DFT results

Task: estimate the PET-OMat-S (machine-learned potential) result for Lu3AsSe3 (space group R3m, no. 160).
Answer: shear modulus (Hill average) 26.65 GPa, Young's modulus (Hill average) 67.95 GPa, elastic constant C11 97.12 GPa, elastic constant C12 26.25 GPa, elastic constant C13 36.59 GPa and elastic constant C33 64.11 GPa

Q: What does WC give for magnesium tin nitride (MgSnN2) (space group P-6m2, no. 187) (remark: doubtful: it includes the strain energy of another functional's geometry)?
A: The energy of formation is -0.45 eV/atom.

Task: estimate the AM05 result for Ba2SbTaO6 (space group P4/mmm, no. 123).
Answer: theoretical band gap 0.00 eV

Task: estimate the RPBE result for GeSiO4 (space group Cmmm, no. 65) (+1% equibiaxial strain in (100)).
Answer: volume 9.3 Å³/atom

Q: What does GGA-PBEsol give for Sn2SSe (space group Pmm2, no. 25)?
A: The volume is 25.3 Å³/atom.

Task: estimate the r²SCAN result for HgSbSe2 (space group R-3m, no. 166) (cell parameters taken from NaSbSe2).
Answer: density of states within about 0.2 eV of the Fermi level 0.463 states/eV per atom and mean Fermi velocity 7.175 10⁵ m/s

Task: estimate the GGA-PBEsol result for MgCdSSe (space group R3m, no. 160).
Answer: lowest optical phonon at the zone centre (negative if imaginary) 46.03 cm⁻¹

Q: What does GGA-PBEsol give for scandium nickel tin selenide (Sc2Ni2SnSe) (space group R3m, no. 160)?
A: The energy of formation is -0.84 eV/atom.

Task: estimate the GGA-PBE result for CuGaOTe (space group P3m1, no. 156) (at 1.5 GPa).
Answer: density of states within about 0.2 eV of the Fermi level 0.479 states/eV per atom and mean Fermi velocity 4.465 10⁵ m/s

Q: What does r²SCAN give for the Ta-Rh compound Ta2Rh (space group I4/mcm, no. 140)?
A: The density is 15.11 g/cm³, the mean distance to the nearest neighbour is 2.663 Å, the lattice constant a is 6.283 Å, the lattice constant c is 5.176 Å and the mean distance from the Ta site to its 15 nearest neighbours is 3.077 Å.

Task: estimate the PW91 result for Li2TaSbO6 (space group R-3).
Answer: theoretical band gap 3.12 eV

Task: estimate the GFN1-xTB (tight binding) result for MoSSe (space group P-6m2, no. 187) (remark: doubtful: it relaxed to a cell whose proportions differ from the given one's by over 8%).
Answer: bulk modulus 49 GPa